First-principles data

compound	symmetry	theory	mixing energy relative to Si3N4 and Sn3N4 in the P63/m structure [meV atom⁻¹]
monoclinic N8 Si3 Sn3	Pm, #6	hybrid DFT (HSE06)	132.7